First-principles data

crystal; system; theory; remark; result
the aqueous oxidation of the Si-C bond of Si(OH)3-CH3 (a cluster model of a low-k organosilicate) by H2O2 with F⁻; 3 further explicit waters, etchant at 1 mol/L, its parts already together, multistep oxidation; PBE0-D3(BJ)/SMD//B3LYP-D4; this method missed its lab check; "largest free energy barrier at 25 °C measured from the reactants or any preceding minimum 144.9 kJ mol⁻¹; log10 of the per-bond transition state theory rate in s⁻¹ at 25 °C with 1 M preformed etchant complex -12.6"
Si(NHSiH3)2F-NHSiH3 + H3PO4 reaction in water (Si–N bond breaking, silicon nitride cluster model); 3 further explicit waters, etchant at 1 mol/L, an alternative to the lowest path found, associative path; r²SCAN-D4/SMD//B3LYP-D4; "this method missed its lab check; ωB97M-V's Si-N barriers are far below those from measured etch rates"; largest free energy barrier at 25 °C measured from the reactants or any preceding minimum 46.4 kJ mol⁻¹
aqueous cleavage of the Si-O bond of Si(CH2NH2)(OH)2-OSiH3 (a cluster model of a low-k film or a silane's monolayer) by HF; 3 further explicit waters, etchant at 1 mol/L, associative path; ωB97M-V/C-PCM//B3LYP-D4; this method missed its lab check; "largest free energy barrier at 25 °C measured from the reactants or any preceding minimum 47.4 kJ mol⁻¹; per-bond log10 TST rate (rate in s⁻¹) for 1 M etchant at T = 25 °C 4.5"
aqueous cleavage of the Si-N bond of Si(NH2)2(OH)-NHSiH3 (a cluster model of silicon nitride) by H2O2 (keeping its O-O bond); 3 further explicit waters, etchant at 1 mol/L, an alternative to the lowest path found, associative path; LC-ωPBE-D3(BJ)/SMD//B3LYP-D4; "this method missed its lab check; ωB97M-V's Si-N barriers are far below those from measured etch rates"; largest free energy barrier at 25 °C measured from the reactants or any preceding minimum 64.0 kJ mol⁻¹
cleavage of the Ti–O bond of Ti(OH)3–OSi(OH)3, a molecular model of titanium silicate, by HF together with H3O⁺ in water; 3 further explicit waters, etchant at 1 mol/L, its parts already together, a path on which the metal first binds the new group; PBE0-D3(BJ)/SMD//B3LYP-D4; "this method missed its lab check; the metal has fewer neighbors than in many solids, so may react far more easily than its film; the metal may hold too few waters; ωB97M-V's barriers on metals are below measured ones; forms with a further bridge, which can be much lower, were left out"; "largest free energy barrier at 25 °C measured from the reactants or any preceding minimum 37.5 kJ mol⁻¹; log10 of the per-bond transition state theory rate in s⁻¹ at 25 °C with 1 M preformed etchant complex 6.2"
wet chemical oxidation of the Si-Ge bond in SiGe (cluster model SiH2(OH)-Ge(SiH3)3) by HO2⁻ in water; 3 further explicit waters, etchant at 1 mol/L, multistep oxidation; LC-ωPBE-D3(BJ)/SMD//B3LYP-D4; "this method missed its lab check; ωB97M-V's barriers for Ge and SiGe are far above those from measured etch rates"; "largest free energy barrier at 25 °C measured from the reactants or any preceding minimum 45.2 kJ mol⁻¹; per-bond log10 TST rate (rate in s⁻¹) for 1 M etchant at T = 25 °C 4.9"
H3O⁺-assisted Si–O bond cleavage by HF in the low-k organosilicate cluster model Si(CH3)(OH)2-OH in aqueous solution; 3 further explicit waters, etchant at 1 mol/L, its parts already together, an alternative to the lowest path found, associative path; r²SCAN-D4/SMD//B3LYP-D4; this method missed its lab check; largest free energy barrier at 25 °C measured from the reactants or any preceding minimum 61.9 kJ mol⁻¹
the aqueous cleavage of the Si-Si bond of Si(SiH3)F2-SiH3 (a cluster model of silicon) by HF2⁻ with NH4⁺; 3 further explicit waters, etchant at 1 mol/L, its parts already together, an alternative to the lowest path found, associative path; r²SCAN-D4/SMD//B3LYP-D4; "this method missed its lab check; rough, as a constrained structure stands in for a saddle"; largest free energy barrier at 25 °C measured from the reactants or any preceding minimum 65.6 kJ mol⁻¹
aqueous oxidation of the Si-Si bond of SiH3-SiH3 (a cluster model of silicon) by H2O2 with H3O⁺; 3 further explicit waters, etchant at 1 mol/L, its parts already together, one-step oxidation; DLPNO-CCSD(T)/CBS//B3LYP-D4 plus ωB97M-V/SMD solvation; this method missed its lab check; "largest free energy barrier at 25 °C measured from the reactants or any preceding minimum 126.4 kJ mol⁻¹; log10 of the per-bond transition state theory rate in s⁻¹ at 25 °C with 1 M preformed etchant complex -9.4"
SiF2O(SiH2O)2 ring + HF2⁻ reaction (aqueous, Si-O cleavage at SiF2-O, strained SiO2 cluster model); 3 further explicit waters, etchant at 1 mol/L, associative path; ωB97M-V/C-PCM//B3LYP-D4; this method missed its lab check; "largest free energy barrier at 25 °C measured from the reactants or any preceding minimum 29.1 kJ mol⁻¹; per-bond log10 TST rate (rate in s⁻¹) for 1 M etchant at T = 25 °C 7.7"
aqueous oxidation of the Si-Si bond of SiH2(OH)-Si(SiH3)(GeH3)2 (a cluster model of SiGe) by peracetic acid; 3 further explicit waters, etchant at 1 mol/L, multistep oxidation; ωB97M-V/SMD//B3LYP-D4; this method missed its lab check; "largest free energy barrier at 25 °C measured from the reactants or any preceding minimum 79.4 kJ mol⁻¹; per-bond log10 TST rate (rate in s⁻¹) for 1 M etchant at T = 25 °C -1.1; log10 k_Eyring (second order, per bond, k in L mol⁻¹ s⁻¹, dilute limit, 25 °C) -1.1"
reaction of the HF2⁻ anion with Si(OH)F2–OSiH3 (model compound for SiO2) that cleaves the Si–O linkage in water; 2 further explicit waters, etchant at 1 mol/L, associative path; ωB97M-V/C-PCM//B3LYP-D4; this method missed its lab check; "largest free energy barrier at 25 °C measured from the reactants or any preceding minimum 43.9 kJ mol⁻¹; per-bond log10 TST rate (rate in s⁻¹) for 1 M etchant at T = 25 °C 5.1"
oxidation of the Si–H bond in the silicon cluster model Si(SiH3)3–H by ClO⁻ in aqueous solution; 3 further explicit waters, etchant at 1 mol/L, multistep oxidation; DLPNO-CCSD(T)/CBS//B3LYP-D4 plus ωB97M-V/SMD solvation; this method missed its lab check; "largest free energy barrier at 25 °C measured from the reactants or any preceding minimum 92.5 kJ mol⁻¹; per-bond log10 TST rate (rate in s⁻¹) for 1 M etchant at T = 25 °C -3.4"
the aqueous cleavage of the Si-O bond of Si(OH)2-O in the ring Si(OH)2O(SiH2O)2 (a cluster model of strained SiO2) by H3PO4; 3 further explicit waters, etchant at 1 mol/L, associative path; LC-ωPBE-D3(BJ)/SMD//B3LYP-D4; this method missed its lab check; "largest free energy barrier at 25 °C measured from the reactants or any preceding minimum 73.6 kJ mol⁻¹; per-bond log10 TST rate (rate in s⁻¹) for 1 M etchant at T = 25 °C -0.1"
ethylenediamine-assisted hydrolysis of the Si–N bond in the silicon nitride cluster model Si(NH2)3-N(SiH3)2 in aqueous solution; 3 further explicit waters, etchant at 1 mol/L, a second alternative to the lowest path found, associative path; r²SCAN-D4/SMD//B3LYP-D4; "this method missed its lab check; ωB97M-V's Si-N barriers are far below those from measured etch rates"; largest free energy barrier at 25 °C measured from the reactants or any preceding minimum 76.6 kJ mol⁻¹
aqueous-phase reaction of H2O2 with the tin silicate model cluster Sn(OH)3–OSi(OH)3 that breaks the Sn–O bond but preserves the O–O bond; 3 further explicit waters, etchant at 1 mol/L, a path on which the metal first binds the new group; r²SCAN-D4/SMD//B3LYP-D4; "this method missed its lab check; the metal has fewer neighbors than in many solids, so may react far more easily than its film; the metal may hold too few waters; ωB97M-V's barriers on metals are below measured ones; forms with a further bridge, which can be much lower, were left out"; "largest free energy barrier at 25 °C measured from the reactants or any preceding minimum 46.9 kJ mol⁻¹; per-bond log10 TST rate (rate in s⁻¹) for 1 M etchant at T = 25 °C 4.6"
aqueous cleavage of the Si-O bond of Si(CH3)(OH)2-OSiH3 (a cluster model of a low-k organosilicate) by HF with acetic acid; 3 further explicit waters, etchant at 1 mol/L, its parts already together, associative path; r²SCAN-D4/SMD//B3LYP-D4; this method missed its lab check; "largest free energy barrier at 25 °C measured from the reactants or any preceding minimum 50.1 kJ mol⁻¹; log10 of the per-bond transition state theory rate in s⁻¹ at 25 °C with 1 M preformed etchant complex 4.0"
aqueous oxidation of the Si-H bond of Si(OSiH3)3-H (a cluster model of silicon's native oxide) by H2O2 with HF; 3 further explicit waters, etchant at 1 mol/L, its parts already together, multistep oxidation; PBE0-D3(BJ)/SMD//B3LYP-D4; this method missed its lab check; "largest free energy barrier at 25 °C measured from the reactants or any preceding minimum 103.0 kJ mol⁻¹; log10 of the per-bond transition state theory rate in s⁻¹ at 25 °C with 1 M preformed etchant complex -5.3"
aqueous cleavage of the Si-O bond of Si(OH)3-OAl(OH)3⁻ (a cluster model of a silicate of Al) by HF; 3 further explicit waters, etchant at 1 mol/L, associative path; ωB97M-V/C-PCM//B3LYP-D4; "this method missed its lab check; the metal has fewer neighbors than in many solids, so may react far more easily than its film; the metal may hold too few waters; forms with a further bridge, which can be much lower, were left out"; "largest free energy barrier at 25 °C measured from the reactants or any preceding minimum 66.3 kJ mol⁻¹; per-bond log10 TST rate (rate in s⁻¹) for 1 M etchant at T = 25 °C 1.2"
the aqueous cleavage of the Si-C bond of SiF3-CH3 (a cluster model of a low-k organosilicate) by F⁻; 4 further explicit waters, etchant at 1 mol/L, associative path; LC-ωPBE-D3(BJ)/SMD//B3LYP-D4; this method missed its lab check; "largest free energy barrier at 25 °C measured from the reactants or any preceding minimum 122.2 kJ mol⁻¹; per-bond log10 TST rate (rate in s⁻¹) for 1 M etchant at T = 25 °C -8.6"
the aqueous cleavage of the Sc-O bond of Sc(OH)2(H2O)-OSc(OH)2(H2O) (a cluster model of Sc2O3) by HF with H3O⁺; 3 further explicit waters, etchant at 1 mol/L, its parts already together, an alternative to the lowest path found, a path on which the metal first binds the new group; r²SCAN-D4/SMD//B3LYP-D4; "this method missed its lab check; the metal has fewer neighbors than in many solids, so may react far more easily than its film; the metal may hold too few waters; ωB97M-V's barriers on metals are below measured ones; forms with a further bridge, which can be much lower, were left out"; largest free energy barrier at 25 °C measured from the reactants or any preceding minimum 54.6 kJ mol⁻¹
hydrolytic Si–N scission mediated by aqueous H3PO4 in a Si(NH2)2(OH)-NH2 cluster representing silicon nitride; 3 further explicit waters, etchant at 1 mol/L, an alternative to the lowest path found, associative path; ωB97M-V/SMD//B3LYP-D4; "this method missed its lab check; ωB97M-V's Si-N barriers are far below those from measured etch rates"; largest free energy barrier at 25 °C measured from the reactants or any preceding minimum 32.9 kJ mol⁻¹
aqueous cleavage of the Si-O bond of Si(CH2Cl)(OH)2-OSiH3 (a cluster model of a low-k film or a silane's monolayer) by acid hydrolysis with H3O⁺; 3 further explicit waters, etchant at 1 mol/L, an alternative to the lowest path found, associative path; LC-ωPBE-D3(BJ)/SMD//B3LYP-D4; "this method missed its lab check; probably too high, as the hydronium must stay beside the bond"; largest free energy barrier at 25 °C measured from the reactants or any preceding minimum 104.0 kJ mol⁻¹
the aqueous cleavage of the Sc-O bond of Sc(OH)F(H2O)-OSc(OH)2(H2O) (a cluster model of Sc2O3) by HF2⁻; 3 further explicit waters, etchant at 1 mol/L, a path on which the metal first binds the new group; ωB97M-V/SMD//B3LYP-D4; "this method missed its lab check; the metal has fewer neighbors than in many solids, so may react far more easily than its film; the metal may hold too few waters; ωB97M-V's barriers on metals are below measured ones; forms with a further bridge, which can be much lower, were left out"; "largest free energy barrier at 25 °C measured from the reactants or any preceding minimum 55.7 kJ mol⁻¹; per-bond log10 TST rate (rate in s⁻¹) for 1 M etchant at T = 25 °C 3.0"
Ge–O bond cleavage in GeCl3-OGeH3 (a cluster model of GeO2) by HCl in aqueous solution; 3 further explicit waters, etchant at 1 mol/L, its parts already together, associative path; r²SCAN-D4/SMD//B3LYP-D4; this method missed its lab check; "largest free energy barrier at 25 °C measured from the reactants or any preceding minimum 62.8 kJ mol⁻¹; log10 of the per-bond transition state theory rate in s⁻¹ at 25 °C with 1 M preformed etchant complex 1.8"
the aqueous cleavage of the Si-N bond of Si(NH2)2(OH)-NHSiH3 (a cluster model of silicon nitride) by water (helped by ethylenediamine); 3 further explicit waters, etchant at 1 mol/L, associative path; ωB97M-V/SMD//B3LYP-D4; "this method missed its lab check; ωB97M-V's Si-N barriers are far below those from measured etch rates"; "largest free energy barrier at 25 °C measured from the reactants or any preceding minimum 65.7 kJ mol⁻¹; per-bond log10 TST rate (rate in s⁻¹) for 1 M etchant at T = 25 °C 1.3; log10 k_Eyring (second order, per bond, k in L mol⁻¹ s⁻¹, dilute limit, 25 °C) 1.3"
aqueous-phase reaction SiH2(OH)-Si(SiH3)(GeH3)2 + H2O (Si–Si cleavage, SiGe cluster model); 3 further explicit waters, in pure water, an alternative to the lowest path found, associative path; ωB97M-V/C-PCM//B3LYP-D4; this method missed its lab check; largest free energy barrier at 25 °C measured from the reactants or any preceding minimum 98.6 kJ mol⁻¹
the aqueous cleavage of the Si-N bond of Si(OH)3-N(CH3)2 (a cluster model of SiCN) by F⁻; 3 further explicit waters, etchant at 1 mol/L, associative path; LC-ωPBE-D3(BJ)/SMD//B3LYP-D4; "this method missed its lab check; ωB97M-V's Si-N barriers are far below those from measured etch rates"; "largest free energy barrier at 25 °C measured from the reactants or any preceding minimum 55.4 kJ mol⁻¹; per-bond log10 TST rate (rate in s⁻¹) for 1 M etchant at T = 25 °C 3.1"
H3PO4-mediated water attack that cleaves the Si–O bond of Si(OSiH3)2(CH3)-OSiH3 (a molecular model of a low-κ organosilicate) in aqueous solution; 3 further explicit waters, etchant at 1 mol/L, associative path; r²SCAN-D4/SMD//B3LYP-D4; this method missed its lab check; "largest free energy barrier at 25 °C measured from the reactants or any preceding minimum 104.0 kJ mol⁻¹; per-bond log10 TST rate (rate in s⁻¹) for 1 M etchant at T = 25 °C -5.4"
breaking of the Si-N bond by NH2O⁻(aq) in SiN_x modeled as the cluster Si(NH2)3-N(SiH3)2; 3 further explicit waters, etchant at 1 mol/L, associative path; ωB97M-V/C-PCM//B3LYP-D4; "this method missed its lab check; ωB97M-V's Si-N barriers are far below those from measured etch rates"; "largest free energy barrier at 25 °C measured from the reactants or any preceding minimum 102.4 kJ mol⁻¹; per-bond log10 TST rate (rate in s⁻¹) for 1 M etchant at T = 25 °C -5.1"
the aqueous cleavage of the B-O bond of B(OH)F-OSi(OH)3 (a cluster model of borosilicate glass) by HF with H3O⁺; 3 further explicit waters, etchant at 1 mol/L, its parts already together, an alternative to the lowest path found, associative path; ωB97M-V/C-PCM//B3LYP-D4; "this method missed its lab check; rough, as a constrained structure stands in for a saddle"; largest free energy barrier at 25 °C measured from the reactants or any preceding minimum 49.0 kJ mol⁻¹
aqueous cleavage of the Si-N bond of Si(OPO(OH)2)(OH)2-NHSiH3 (a cluster model of nitride in phosphoric acid) by OH⁻; 3 further explicit waters, etchant at 1 mol/L, associative path; LC-ωPBE-D3(BJ)/SMD//B3LYP-D4; "this method missed its lab check; ωB97M-V's Si-N barriers are far below those from measured etch rates"; "largest free energy barrier at 25 °C measured from the reactants or any preceding minimum 54.2 kJ mol⁻¹; per-bond log10 TST rate (rate in s⁻¹) for 1 M etchant at T = 25 °C 3.3"